{"formula": "tantalum diboride (TaB2)", "sg": "P6/mmm, no. 191", "case": "F bound to the B vacancy, F coordination: 1 B, vacancy E_f included, F ref.: HF with H2 evolved, B ref.: pure element", "xc": "r2SCAN+rVV10 on rescaled r2SCAN geometries", "remark": "not checked against measurements; the real crystal is probably full of vacancies, unlike this ideal one", "energy of solution ΔE_sol (ZPE not included) [eV]": 3.60, "dissolution energy with r2SCAN zero-point correction [eV]": 3.57}
{"formula": "reaction Ni(CH2CHCH2)(Cp)* → Ni(CH2CCH2)(Cp)* + H* on Ni-terminated δ-Ni2Si(100) (axes b < a < c) precovered with 1.9 CH2CHCH2 per nm²", "case": "surface cell area 1.05 nm²", "xc": "rev-vdW-DF2", "remark": "this method missed its lab check on clean surfaces' barriers; the layer rearranges into a higher form than its reference, and a lower one may exist; an adsorbate's ring lies on the surface, and has nearly left its metal; close to its periodic image, so may depend on the cell's size; DFT didn't follow the whole path", "transition-state energy relative to the adsorbed reactant [eV]": 1.21}
{"formula": "Sb6 adsorbed on single-layer 1T-SnS2", "case": "most stable of the structures adsorbed flat", "xc": "r2SCAN+rVV10", "remark": "the flat form isn't level", "shortest Sb-Sb bond length in the cluster [Å]": 2.68, "closest contact with a surface S atom [Å]": 3.23, "net atomic charge summed over the cluster, Bader method [e]": 0.34, "total Hirshfeld spin moment of the cluster [μ_B]": 0.3, "adhesion energy of the cluster to the support, without cluster relaxation energy (positive = attractive) [eV]": 0.98}
{"formula": "reaction CoCl2* + Si* → CoCl* + SiCl* on Co/Si-terminated CoSi2(110)", "xc": "rev-vdW-DF2", "remark": "the saddle is only one stage's, and another may be higher; DFT didn't follow the whole path", "Co-Cl separation at the saddle point for the dissociating bond [Å]": 2.17, "dTS(Cl-Si), forming bond [Å]": 2.92, "magnitude of the imaginary frequency at the transition state in the rigid-slab approximation [cm-1]": 46, "net atomic Bader charges summed over the adsorbate in the transition state [e]": -0.48, "E_ZPE(TS) − E_ZPE(IS) [eV]": -0.01}
{"formula": "boron monophosphide (BP)", "sg": "F-43m, no. 216", "case": "under uniaxial tension along [110], all other stress components relaxed", "xc": "r²SCAN", "length of the most stretched B–P bond at 12.5% tensile strain [Å]": 2.101, "length of the most stretched B–P bond at 15% tensile strain [Å]": 2.131, "length of the most stretched B–P bond at 17.5% tensile strain [Å]": 2.160, "length of the most stretched B–P bond at 20% tensile strain [Å]": 2.190}
{"formula": "missing O atom near the interface of amorphous Al2O3 with amorphous SiO2", "case": "2.6 Å from interface 1 on the amorphous Al2O3 side", "xc": "HSE06", "remark": "one site in one model; includes a wider rearrangement of the stack; a lower structure may be missing; this method missed its lab check", "ε(+2/0) − E_VBM, a-Al2O3 [eV]": 4.09}
{"formula": "gaseous Fe(cod)⁺", "case": "cation of: (1,5-cyclooctadiene)iron", "xc": "ωB97M-V//ωB97X-D3(BJ)", "2S+1 (ground state)": 4}
{"formula": "non-crystalline TiSi2O6", "case": "reaction Si-O + H2O → Si-OH + H-O of one molecule with one Si-O bond, one scissile bond (1.61 Å, chosen for a low TS), attacked Si center bound to 4 O, leaving-group O to 1 Si and 2 Ti at 111° and 138° to the scissile bond", "xc": "rev-vdW-DF2 on r2SCAN+rVV10 geometries", "remark": "barely checked against measurements; a learned potential made the glass; other bonds change too; probably about 0.2 eV too low, to judge by coupled cluster on molecules; the search is unsure in glasses with a metal; includes the molecule's move from another atom, where it may react more easily; the attacked bond doesn't fully break", "energy barrier relative to the most stable pre-reaction complex at the bond [eV]": 0.80}
{"formula": "amorphous Ga-Zn-O with Ga:Zn = 2:1", "case": "Zn atom (bonded to 5 O at 1.99 to 2.20 Å), defect-free, melt-quenched sample 5", "xc": "LAK on r2SCAN geometries", "remark": "such values missed their lab check; a learned potential made the glass", "⁶⁷Zn NMR quadrupolar coupling parameter C_Q [MHz]": -11.6}
{"formula": "SiO2(101) (α-cristobalite, 4.9 single silanols/nm²)", "case": "band of the bend of OH bonded to Hf and Si (mixed with the Si-O stretch of OH bonded to Si; bend of OH bonded to Si; 2 modes per cell) at the reacting site before the step Hf-O-H* + Ti(OMe)4 → Hf-O-Ti(OMe)3* + MeOH (earlier: HfCl4 binds at O-H and loses Cl as HCl, then H2O replaces the grafted group's Cl with OH, releasing HCl (three times)), cell area 1.6 nm²", "xc": "rev-vdW-DF2", "remark": "not checked against measurements", "IR intensity per cell with the field normal to the surface [km/mol]": 15}
{"formula": "bixbyite-phase In2O3(111) after hydroxylation, with 3.4 OH/nm² in bridging positions", "case": "C atom (in C2F3O2; bonded to 3 F and C) of the adsorbed product of the step OH* + CF3COOH → O2CCF3* + H2O, surface coverage 0.56 nm⁻²", "xc": "r2SCAN ΔSCF on r2SCAN+rVV10 geometries", "remark": "not checked against measurements; the product may have lower forms", "ΔBE(C 1s) vs. C bonded to 3 F and C in CF3COOH(g) [eV]": -2.16, "initial-state C 1s CLS vs. C with 3 F and one C as nearest neighbors in CF3COOH vapor [eV]": -0.84, "C 1s final-state shift vs. C with 3 F and one C as nearest neighbors in CF3COOH vapor [eV]": -1.32}
{"formula": "clean amorphous InGaZnO4 surface", "case": "band of the rock of CH3 bonded to Al (mixed with the rock of CH3 bonded to Ga; the highest in wavenumber of 4 such; one mode per cell) at the reacting site before the step AlMe2* → AlMe* + Me* (earlier: AlMe3 monomer dissociates at its bond to Me), cell area 1.2 nm²", "xc": "PBEsol", "remark": "not checked against measurements; one small patch, and a learned potential made the glass", "IR intensity per cell with the field normal to the surface [km/mol]": 5.4}